DFT results

Within TPSS, BeCdSnPbAs₄ in I4̄ is found to have a mixing enthalpy with respect to I4̄2m BeCdSn₂As₄ and I4̄2m BeCdPb₂As₄ of -0.283 meV per atom.